DFT results

We ran HSE06 on ZrVO4F (space group C2/m) and found that its average nearest-neighbor distance around V (CN = 4) is 1.695 Å.